DFT results

We ran r²SCAN+rVV10 on rescaled r²SCAN geometries on H trapped at a vacancy of Nb in NbSi2 [P6222] (H next to 2 Si and 1 Nb) (remark: not checked against measurements) and found that its binding energy of interstitial hydrogen to the vacancy excluding ZPE (positive for attraction) is 0.50 eV and its vacancy trap binding energy for the hydrogen interstitial (attraction positive, r2SCAN ZPVE included) is 0.52 eV.